First-principles data

Compound, Symmetry, System, Theory, Remark, C_Q(⁷⁵As) [MHz]
zinc-blende GaAs, "F-43m, #216", "O_{As} defect, charge 0, spin 1/2, about C3v symmetry, nucleus: As with 4 Ga at 2.45 to 2.46 Å, 10.08 Å from the atom with the most spin, mean of 3 alike", PBEsol on HSE06 geometries, "this charge is never the stable one; the sign means little, as η is near 1", -2.59